interstitial O in amorphous In-Zn-O with an In/Zn atomic ratio of 1/1, at a site where it rests at charge 0 as a peroxide ion, with O bonded to In at 2.19 Å, In at 2.23 Å, In at 2.30 Å, and O bonded to Zn at 1.99 Å, In at 2.27 Å, Fermi level at the conduction band minimum, against ½O2 by DFT-HSE06 (remark: a learned potential made the glass; not checked against measurements, and a related check on crystals missed; one site in one model) → formation energy of the defect in the 0 charge state 1.04 eV
amorphous InZnO_x (In/Zn = 1/3), H atom (neighbours Zn at 1.62 Å (which has 3 O), Zn at 1.76 Å (3 O), In at 2.20 Å (5 O); nearest O at 2.49 and 2.53 Å) at interstitial H (charge -1; as H on metal; nearest metals Zn at 1.6 Å, Zn at 1.8 Å, In at 2.2 Å, Zn at 2.6 Å and Zn at 3.4 Å) by DFT-r2SCAN (remark: such values missed their lab check, which had only other elements; a learned potential made the glass; usually not the lowest form at this charge; includes a lasting rearrangement of the glass) → electric quadrupole coupling constant C_Q of the ²H nucleus 0.064 MHz, EFG asymmetry parameter η 0.53
clean (110) facet of Mo, reaction PhCOOH → C7H5O2* + H* (by C-H scission; PhCOOH = benzoic acid), supercell area 1.12 nm², p_gas = 10 Pa by transition-state theory on optB88-vdW//r²SCAN+rVV10 (remark: r2SCAN+rVV10 missed its lab check on sticking probabilities; with estimated vibrations) → log10 of the rate constant from the adsorbed state in s⁻¹ at 250 °C 4.6
TiN(111), with a full layer of O in the places of the next N, and H on one O in three, reaction O-H* + RuCp2 → O-Ru(C5H5)* + CpH (RuCp2 = bis(cyclopentadienyl)ruthenium), 0.93 nm² cell, gas at 10 Pa by transition-state theory on r²SCAN+rVV10 (remark: this method missed its lab check on sticking probabilities; the path was followed in a higher electronic state) → log10(net TOF / s⁻¹) at 150 °C, without competing reactions -17.5, log10(net TOF / s⁻¹) at 250 °C, without competing reactions -14.1, log10(net TOF / s⁻¹) at 350 °C, without competing reactions -11.7, log10(net TOF / s⁻¹) at 450 °C, without competing reactions -10.0